When the first TS on the Sn–O cleavage pathway for F⁻ attack on the SnO2 model cluster Sn(OH)3-OSn(OH)3 in aqueous solution (1 further explicit water, etchant at 1 mol/L, a path on which the metal first binds the new group; at this point: Sn-F forms and H transfer) is calculated with ωB97M-V/SMD//B3LYP-D4, the Wiberg bond index (WBI) for the Sn-O bond to the departing group is 0.75, the partial charge on the central Sn from IAO population analysis is 1.96 e, the q_IAO(leaving O) is -1.05 e and the Sn-F Wiberg bond order (forming bond) is 0.07.
When the second transition state in the aqueous cleavage of the Sn-O bond of Sn(CH3)(OH)2-OSn(OH)2CH3 (a cluster model of a tin-oxo resist) by H2O2 (keeping its O-O bond) (3 further explicit waters, etchant at 1 mol/L, a path on which the metal first binds the new group; at this point: 2 H transfers) is calculated with ωB97M-V/SMD//B3LYP-D4, the Wiberg bond index (WBI) for the Sn-O bond to the departing group is 0.55, the partial charge on the central Sn from IAO population analysis is 1.83 e and the q_IAO(leaving O) is -0.95 e.
When the second intermediate in the aqueous cleavage of the Sn-O bond of Sn(OH)3-OSi(OH)3 (a cluster model of a silicate of Sn) by H2O2 (keeping its O-O bond) (3 further explicit waters, etchant at 1 mol/L, a path on which the metal first binds the new group; at this point: with the bond whole and a new group other than water on the metal) is calculated with ωB97M-V/SMD//B3LYP-D4, the Wiberg bond index (WBI) for the Sn-O bond to the departing group is 0.25, the partial charge on the central Sn from IAO population analysis is 1.94 e and the q_IAO(leaving O) is -0.87 e.
When the first transition state in the aqueous cleavage of the Sn-O bond of Sn(OH)3-OSi(OH)3 (a cluster model of a silicate of Sn) by HCl (3 further explicit waters, etchant at 1 mol/L, its parts already together, a path on which the metal first binds the new group; at this point: Sn-Cl forms) is calculated with ωB97M-V/SMD//B3LYP-D4, the Wiberg bond index (WBI) for the Sn-O bond to the departing group is 0.63, the partial charge on the central Sn from IAO population analysis is 1.98 e, the q_IAO(leaving O) is -1.02 e and the Sn-Cl Wiberg bond order (forming bond) is 0.11.
We ran ωB97M-V/SMD//B3LYP-D4 on the first transition state in the aqueous cleavage of the Sn-O bond of Sn(CH3)(OH)2-OSn(OH)2CH3 (a cluster model of a tin-oxo resist) by NH3 (3 further explicit waters, etchant at 1 mol/L, a path on which the metal first binds the new group; at this point: Sn-N forms) and found that its Wiberg bond index (WBI) for the Sn-O bond to the departing group is 0.69, its partial charge on the central Sn from IAO population analysis is 1.83 e, its q_IAO(leaving O) is -1.04 e and its Sn-N Wiberg bond order (forming bond) is 0.07.
When the first transition state in the aqueous cleavage of the Sn-O bond of Sn(OH)3-OSn(OH)3 (a cluster model of SnO2) by HF2⁻ with NH4⁺ (3 further explicit waters, etchant at 1 mol/L, its parts already together, a path on which the metal first binds the new group; at this point: Sn-F forms and H transfer) is calculated with ωB97M-V/SMD//B3LYP-D4, the Wiberg bond index (WBI) for the Sn-O bond to the departing group is 0.39, the partial charge on the central Sn from IAO population analysis is 1.96 e, the q_IAO(leaving O) is -0.85 e and the Sn-F Wiberg bond order (forming bond) is 0.05.
We ran ωB97M-V/SMD//B3LYP-D4 on the second intermediate in the aqueous cleavage of the Sn-O bond of Sn(OH)3-OSn(OH)2CH3 (a cluster model of a tin-oxo resist) by HF with H3O⁺ (3 further explicit waters, etchant at 1 mol/L, its parts already together, a path on which the metal first binds the new group; at this point: with the bond whole and a new group other than water on the metal) and found that its Wiberg bond index (WBI) for the Sn-O bond to the departing group is 0.33, its partial charge on the central Sn from IAO population analysis is 2.00 e, its q_IAO(leaving O) is -0.84 e and its bond order (Wiberg) of the new Sn–F linkage is 0.47.
We ran ωB97M-V/SMD//B3LYP-D4 on the second transition state in the aqueous cleavage of the Sn-O bond of Sn(CH3)(OH)2-OSn(OH)2CH3 (a cluster model of a tin-oxo resist) by H2PO4⁻ (3 further explicit waters, etchant at 1 mol/L, a path on which the metal first binds the new group; at this point: H transfer) and found that its Wiberg bond index (WBI) for the Sn-O bond to the departing group is 0.53, its partial charge on the central Sn from IAO population analysis is 1.84 e and its q_IAO(leaving O) is -0.92 e.